DFT results

Formula	Symmetry	Case	Method	Remark	Result
MoNi9Ga2	P4/mmm	neutral Ga_Mo defect, periodic cell with 48 atoms	PBEsol	-	electronic density of states near the Fermi level (within about 0.4 eV) 0.820 states/eV per atom
Al2W5	R-3m	-	r2SCAN+D3(BJ)	-	electronic density of states near the Fermi level (within about 0.4 eV) 0.668 states/eV per atom
SrMg2Rh	R3m	neutral V_Rh defect, periodic cell with 32 atoms	r2SCAN	-	electronic density of states near the Fermi level (within about 0.4 eV) 0.505 states/eV per atom
CrNi7	P4/mmm	-	GAM	-	electronic density of states near the Fermi level (within about 0.4 eV) 1.698 states/eV per atom; spin polarization ratio near the Fermi energy -8.30 %; largest local magnetic moment (spin contribution) 1.857 Bohr magnetons
Pt5S5Se4Te	P3m1	neutral O_i defect, periodic cell with 45 atoms	TM	-	electronic density of states near the Fermi level (within about 0.4 eV) 0.233 states/eV per atom
EuMg2Sb2	P-3m1	-	PBEsol+U	-	electronic density of states near the Fermi level (within about 0.4 eV) 0.027 states/eV per atom; spin polarization ratio near the Fermi energy 60.13 %; largest local magnetic moment (spin contribution) 6.750 Bohr magnetons
SrPd6Sb4	P-6m2	-	PBEsol	-	electronic density of states near the Fermi level (within about 0.4 eV) 0.455 states/eV per atom
η2-AlCu	C2/m	-	PBEsol	doubtful	electronic density of states near the Fermi level (within about 0.4 eV) 0.195 states/eV per atom
ScNi8Au3	R3m	-	vdW-DF2	-	electronic density of states near the Fermi level (within about 0.4 eV) 1.086 states/eV per atom
Pt2B	P63/mmc	Pd_Pt defect, substitution level 1/16	vdW-DF-cx	-	electronic density of states near the Fermi level (within about 0.4 eV) 0.500 states/eV per atom
Mg5RhCu4	P4/mmm	neutral V_Mg defect (site 3 of 3), periodic cell with 40 atoms	PBEsol	-	electronic density of states near the Fermi level (within about 0.4 eV) 0.343 states/eV per atom
VNbCSn	P-3m1	neutral Va_C defect (next to 6 V), periodic cell with 32 atoms	PBEsol	-	electronic density of states near the Fermi level (within about 0.4 eV) 0.594 states/eV per atom